{"compound": "AsSn3Ti5", "space_group": "P63/mcm, No. 193", "method": "r2SCAN", "states at the Fermi level per eV per atom of its element (Ti 3d)": 0.81, "states at the Fermi level per eV per atom of its element (Sn 5s)": 0.004, "states at the Fermi level per eV per atom of its element (Sn 5p)": 0.064, "states at the Fermi level per eV per atom of its element (As 4s)": 0.005, "states at the Fermi level per eV per atom of its element (As 4p)": 0.11}
{"compound": "ErPt2", "space_group": "Fd-3m, No. 227", "method": "r2SCAN", "states at the Fermi level per eV per atom of its element (Er 5d)": 0.54, "states at the Fermi level per eV per atom of its element (Pt 5d)": 0.27}
{"compound": "Cs2Au2VTe4", "space_group": "C222", "method": "r2SCAN+rVV10", "states at the Fermi level per eV per atom of its element (Au 5d)": 0.094, "states at the Fermi level per eV per atom of its element (V 3d)": 1.52, "states at the Fermi level per eV per atom of its element (Te 5s)": 0.004, "states at the Fermi level per eV per atom of its element (Te 5p)": 0.22}
{"compound": "Y3Au4Ge2Si2", "space_group": "Immm", "method": "r2SCAN", "states at the Fermi level per eV per atom of its element (Y 4d)": 0.28, "states at the Fermi level per eV per atom of its element (Au 5d)": 0.062, "states at the Fermi level per eV per atom of its element (Ge 4s)": 0.008, "states at the Fermi level per eV per atom of its element (Ge 4p)": 0.075, "states at the Fermi level per eV per atom of its element (Si 3p)": 0.18}
{"compound": "Ba3RhSn3", "space_group": "C2/m, No. 12", "method": "r2SCAN", "states at the Fermi level per eV per atom of its element (Ba 5d)": 0.33, "states at the Fermi level per eV per atom of its element (Rh 4d)": 0.56, "states at the Fermi level per eV per atom of its element (Sn 5s)": 0.020, "states at the Fermi level per eV per atom of its element (Sn 5p)": 0.38}
{"compound": "GaNb5P2", "space_group": "I4/mcm, No. 140", "method": "r2SCAN", "states at the Fermi level per eV per atom of its element (Nb 4d)": 0.69, "states at the Fermi level per eV per atom of its element (Ga 4s)": 0.006, "states at the Fermi level per eV per atom of its element (Ga 4p)": 0.099, "states at the Fermi level per eV per atom of its element (P 3p)": 0.10}
{"compound": "CaGa4Nb2", "space_group": "I4/mmm, No. 139", "method": "r2SCAN", "states at the Fermi level per eV per atom of its element (Ca 3d)": 0.46, "states at the Fermi level per eV per atom of its element (Nb 4d)": 1.32, "states at the Fermi level per eV per atom of its element (Ga 4s)": 0.030, "states at the Fermi level per eV per atom of its element (Ga 4p)": 0.23}
{"compound": "Fe3RuZr2", "space_group": "P63/mmc, No. 194", "method": "r2SCAN", "states at the Fermi level per eV per atom of its element (Zr 4d)": 0.49, "states at the Fermi level per eV per atom of its element (Fe 3d)": 0.52, "states at the Fermi level per eV per atom of its element (Ru 4d)": 0.52}
{"compound": "AsPd6Sr2Te", "space_group": "Pmmn, No. 59", "method": "r2SCAN", "states at the Fermi level per eV per atom of its element (Sr 4d)": 0.24, "states at the Fermi level per eV per atom of its element (Pd 4d)": 0.22, "states at the Fermi level per eV per atom of its element (As 4s)": 0.034, "states at the Fermi level per eV per atom of its element (As 4p)": 0.34, "states at the Fermi level per eV per atom of its element (Te 5s)": 0.049, "states at the Fermi level per eV per atom of its element (Te 5p)": 0.32}
{"compound": "AgZn2MnSe4", "space_group": "I-42m", "method": "r2SCAN", "states at the Fermi level per eV per atom of its element (Ag 4d)": 0.24, "states at the Fermi level per eV per atom of its element (Zn 3d)": 0.015, "states at the Fermi level per eV per atom of its element (Mn 3d)": 0.35, "states at the Fermi level per eV per atom of its element (Se 4p)": 0.46}
{"compound": "B2MnTa", "space_group": "Pnma, No. 62", "method": "r2SCAN", "states at the Fermi level per eV per atom of its element (Ta 5d)": 0.39, "states at the Fermi level per eV per atom of its element (Mn 3d)": 0.79, "states at the Fermi level per eV per atom of its element (B 2p)": 0.088}
{"compound": "SrAu3Al3", "space_group": "Pmmn", "method": "r2SCAN", "states at the Fermi level per eV per atom of its element (Sr 4d)": 0.33, "states at the Fermi level per eV per atom of its element (Au 5d)": 0.067, "states at the Fermi level per eV per atom of its element (Al 3p)": 0.31}